Simulation summary

an extra Ni atom in amorphous TiSi2O6, charge 0, mean over cells | r²SCAN (remark: a learned potential made the glass; an electronic state is unsure) | Bader charge of Ni at the transition state of migration: 0.55 e | M_tot at the migration TS: 0.0 μ_B | nearest-neighbor distance of Ni at the transition state of migration: 1.87 Å | glass strain energy at the top of the migration barrier: 0.78 eV
amorphous HfAl2O5 with one added Ni atom, in the +3 charge state, mean over the most stable site of each cell | r²SCAN (remark: a learned potential made the glass) | electrons lost by Ni according to Bader charge analysis: 1.38 e | total spin moment of the cell: 1 μ_B
clean (010) face of orthorhombic NiSi (Pnma, shortest axis b), surface Ni atom (bonded to H and 5 Si, and to Si of the adsorbate; 0.2 Å above the adsorbate-free surface's top heavy atom) beside intact adsorbed SiH3(NMe2), coverage 0.89 × 10¹⁴ cm⁻² | r²SCAN on r²SCAN+rVV10 geometries (remark: the thin slab distorts; the surface is metastable, as it has a lower form) | ground-state Bader charge of Ni: -0.17 e | QTAIM charge of Ni in the presence of the core hole, including the hole's charge: 0.14 e